Calculated properties

| formula | case | theory | remark | thermodynamic transition level ε(+3/0) relative to the valence band maximum of amorphous InGaZnO4 [eV] |
|---|---|---|---|---|
| substitutional Cu on an Ga site with added H near the amorphous Al2O3/amorphous InGaZnO4 interface | 1.9 Å from interface 1 on the amorphous InGaZnO4 side | HSE06 | one site in one model; the glass itself may hold the carrier; includes a wider rearrangement of the stack; its depth differs with its charge; this method missed its lab check | 0.94 |